Simulation summary

Q: What does r²SCAN give for AgScO2 in R-3m?
A: The calculated minimum direct band gap is 2.83 eV.

Task: estimate the HSE result for defect chalcopyrite Al₂Te₄Zn.
Answer: calculated minimum direct band gap 2.53 eV, mass per unit volume 4.80 g/cc and formation energy with respect to competing phases -10 meV atom⁻¹
When it is measured, the density is 4.95 g/cm³ (defect chalcopyrite, structure uncertain).

Q: What does HSE06+D3 give for Bi₂PbSe₂Te₂ in No. 62?
A: The calculated minimum direct band gap is 0.95 eV, the mass per unit volume is 8.53 g/cc and the formation energy with respect to competing phases is 63 meV atom⁻¹.

Task: estimate the HSE result for ZnBeTe2 in P-4m2.
Answer: calculated minimum direct band gap 2.79 eV

Q: What does HSE give for CoGe₂NaO₆ in No. 8?
A: The calculated minimum direct band gap is 5.04 eV.

Q: What does r2SCANh give for wurtsalt N₂ZnZr in No. 156?
A: The calculated minimum direct band gap is 3.85 eV, the calculated electronic band gap E_g with SOC included is 3.17 eV, the mass per unit volume is 6.27 g/cc and the formation energy with respect to competing phases is -60 meV atom⁻¹.

Q: What does r2SCAN+U give for manganese titanium oxide (MnTi₂O₅) in No. 2?
A: The calculated minimum direct band gap is 1.87 eV.

Task: estimate the r2SCAN+U result for magnesium titanium oxide (MgTi₂O₄) in No. 76.
Answer: calculated minimum direct band gap 1.27 eV

Task: estimate the HSE result for Cd₂Cs₄GeSiTe₈ in No. 9.
Answer: calculated minimum direct band gap 1.33 eV

Q: What does HSE give for calcium indium telluride (Ca₄In₂Te₅) in No. 166?
A: The calculated minimum direct band gap is 1.49 eV.

Task: estimate the HSE result for K2InGaSn4 in P21.
Answer: calculated minimum direct band gap 0.98 eV

Q: What does HSE give for As₂Ba₂GeP₂ in No. 24?
A: The calculated minimum direct band gap is 1.45 eV.

Task: estimate the HSE result for silver magnesium scandium sulfide (AgMg₂ScS₄) in No. 139.
Answer: calculated minimum direct band gap 2.16 eV

Task: estimate the HSE result for Cu₂CmBS₄ in No. 152.
Answer: calculated minimum direct band gap 2.19 eV

Task: estimate the HSE result for rubidium gold aluminum telluride (RbAuAl₂Te₄) in No. 15.
Answer: calculated minimum direct band gap 2.55 eV

Task: estimate the HSE result for TlHf2V3O12 in R-3c.
Answer: calculated minimum direct band gap 4.34 eV and calculated electronic band gap E_g with SOC included 4.20 eV